Crystal & Symmetry & Theory & Result \\
\hline
rhombohedral NbO$_{6}$ScSr$_{2}$ & R$\bar{3}$, rhombohedral & r²SCAN & lowest optical phonon at the zone centre (negative if imaginary) -31.66 cm⁻¹; mean electronic relative permittivity 4.507; long-wavelength refractive index (mean over directions) 2.123; birefringence (extraordinary less ordinary index) -0.019 \\
cubic Co$_{2}$W & Fd$\bar{3}$m, cubic & MS0 & energy of formation 0.00 eV/atom \\